Calculated properties

bare Mo(110) slab, surface Mo atom (bonded to 10 Mo, and to O of the adsorbate; 0.1 Å above the adsorbate-free surface's top heavy atom; one of 2 alike) beside intact adsorbed MeSO3H, at a coverage of 0.89/nm² by PBEsol ΔSCF on r2SCAN+rVV10 geometries (remark: its lab check passed, but had no case like this; at best metastable, as a reacted form is lower) -> core-level Mo 3d5/2 binding energy (from the Fermi level, calibrated to one measured line) 227.80 eV, core-level Mo 3d5/2 binding-energy shift (relative to the substrate's own line) -0.10 eV